Q: What does r²SCAN give for Hf2TiNi3 in Pmmn?
A: The ε2^inter(3 eV) is 18 and the ε2^inter(5 eV) is 9.0.